ωB97X-D3(BJ) gives the gas-phase oxidative addition IrH(CO)3 + Si2H6 → IrH(SiH3)2(CO)3 a Hirshfeld charge at the Ir center of the product of -0.04 e.
r2SCAN+rVV10 predicts that the band of the antisymmetric Hf-Cl stretch of Cl bonded to Hf (one mode per cell) at the reacting site after the step Ga-O-H* + HfCl4 → Ga-O-HfCl3* + HCl (earlier: GaMe3 binds at O-H and loses Me as CH4, then H2O replaces the grafted group's Me with OH, releasing CH4 (twice)) on hydroxylated (101) face of α-cristobalite SiO2 with 4.9 OH nm⁻² present as single silanols (1.6 nm² cell) (remark: not checked against measurements; the product may have lower forms; less sure, as it couples to atoms that were held) has an infrared intensity per cell for polarization perpendicular to the surface of 1.7 km/mol.
ωB97M-V/SMD//B3LYP-D4 predicts that HO2⁻ attack on the Ta-N bond of TaO(OH)2-NHTaO(OH)2 in water, with the O-O bond of HO2⁻ kept intact (cluster model of an oxidised Ta nitride surface) (3 further explicit waters, etchant at 1 mol/L, a path on which the metal first binds the new group) (remark: this method missed its lab check; includes the metal's uptake of water; the metal may hold too few waters; forms with a further bridge, which can be much lower, were left out) has a ΔEel of INT3 relative to the separated reactants, bond intact and a new non-water group on the metal of -294.2 kJ/mol and an electronic energy change from the isolated reactants to the fourth TS (cleavage of the tantalum–nitrogen bond) of -218.5 kJ/mol.
RPBE ΔSCF on r2SCAN+rVV10 geometries predicts that an N atom (in C2H5N; bonded to 2 C, and to 2 Rh of the surface) of the adsorbed product of the step NMe2* → MeN=CH2* + H* (earlier: NMe2 is adsorbed alone) on bare Rh(111) (coverage 1.01 per nm²) (remark: not checked against measurements; the product may have lower forms) has a core-level N 1s binding-energy shift (relative to N bonded to H and 2 C in gaseous HNMe2, after adding the adsorbate-free surface's work function) of -1.54 eV.